Compound, Symmetry, Method, Result
Zr2Mn3Al, C2/m, r²SCAN, first-neighbor distance r(Mn–Mn) 2.59 Å; dNN(Mn–Al) 2.62 Å; dNN(Zr–Mn) 3.02 Å
C8H12N8O5, P-1, r2SCAN+rVV10, dNN(H–O) 0.97 Å; dNN(H–N) 1.01 Å; dNN(C–H) 1.08 Å; dNN(C–O) 1.23 Å; dNN(C–N) 1.32 Å; first-neighbor distance r(C–C) 1.35 Å
La3Pt7Cu2, "R-3m, rhombohedral", r²SCAN, dNN(Pt–Cu) 2.59 Å; first-neighbor distance r(Pt–Pt) 2.72 Å; dNN(La–Pt) 3.15 Å; dNN(La–Cu) 3.17 Å
SrAu2In2, "I4/mmm, tetragonal", r²SCAN, first-neighbor distance r(Au–Au) 2.74 Å; dNN(Au–In) 2.82 Å; dNN(Sr–Au) 3.47 Å